{"formula": "Hf5ZrVSb2", "sg": "No. 38", "xc": "DFT-LDA", "remark": "doubtful: it includes the strain energy of another functional's geometry", "ΔE_mix vs. P-62m Zr6VSb2 and P-62m Hf6VSb2 [meV/atom]": 11.43}